Computed values

a single In adatom at a close-packed step of Cu(100) was studied in transition-state theory on PBEsol with r²SCAN+rVV10's prefactor (remark: the same calculation in r2SCAN+rVV10 missed its lab check on barriers), where its rate per path of descending the step by a hop (25 °C) equals 60000 s⁻¹, its rate per path of descending the step by a hop (100 °C) equals 2e+06 s⁻¹, its rate per path of descending the step by a hop (250 °C) equals 1e+08 s⁻¹ and its rate per path of descending the step by a hop (400 °C) equals 9.3e+08 s⁻¹.